HISS predicts that a near-interface oxygen interstitial in SiO2/4H-SiC(1-100) (depth 0.0 Å in 4H-SiC (interface 2), coordination 1C+1Si for q = +1, 2Si for q = -2) (remark: one site in one model; one charge is only metastable; the same calculation in HSE06 missed its lab check) has a transition level above valence band of 4H-SiC (+1/0) of -0.04 eV.